When CsPt4Si4 (space group I422) is calculated with r2SCAN, the net moment is 0.0 μB/atom. When LiVO<sub>3</sub>·H<sub>2</sub>O(100) surface (space group P2<sub>1</sub>/m) is calculated with r2SCAN+rVV10, the ionization energy is 6.8 eV.